Task: estimate the ωB97X-D3(BJ) result for gaseous Hguan⁺ (doublet, cation of: N,N'-diisopropyl-N'',N''-dimethylguanidine).
Answer: charge from Hirshfeld population analysis on the C atom with no H attached 0.20 e, Hirshfeld charge of the NH group 0.07 e, Hirshfeld spin population per CH3 group (minimum value) 0.00, maximum Hirshfeld spin population on a single CH3 group 0.02, Hirshfeld spin population per CH group (minimum value) 0.01 and maximum Hirshfeld spin population on a single CH group 0.11